DFT results

MACE-MPA-0 (machine-learned potential) run on GaLiS₂ [P3m1, #156] finished: compression modulus = 45 GPa
DFT (PBEsol) run on C, free-standing 2D crystal, biaxial in-plane strain ε = +2.4% finished: energy relative to the unstrained structure = 37.11 meV atom⁻¹, mean normal membrane stress (tension positive) = 9.028 N/m